Formula; Case; Functional; Remark; Average cation Bader charge in cation layer 7 (counted from the positive polar surface) [e]; Average cation Bader charge in cation layer 8 (counted from the positive polar surface) [e]
slab model of the orthorhombic Pca21 ZrO2 (011) surface (free-standing, 8 cation layers); polar axis c, with 1 × (O²⁻ added on the positive face and O²⁻ taken off on the negative face) per 38 Å² cell; r2SCAN+rVV10; "not checked against measurements; it may have no barrier to the lower form; only metastable"; 2.66; 2.60
free-standing slab model of the (101) surface of polar orthorhombic Pmn2_1 HfO2 containing 8 cation layers; Miller indices based on a 3.4 × 5.1 × 3.8 Å unit cell, unpassivated, surfaces named according to the polarization before relaxation; r2SCAN+rVV10; "not checked against measurements; the film left that phase as it relaxed, and what it became depends on the search"; 2.64; 2.59